formula, space group, method, softest optical mode frequency at q = 0 (negative if unstable) [cm⁻¹]
Ta2NbPSe10, Pmm2, SevenNet-l3i5 (machine-learned potential), -78.31
InGa2AlTe4, P3m1, PET-OMat-S+D3(BJ) (machine-learned potential), 11.48
CdZnSSe, P3m1, DFT-r2SCAN, 45.66
TiMoN2, P-3m1, DFT-PBEsol, 233.5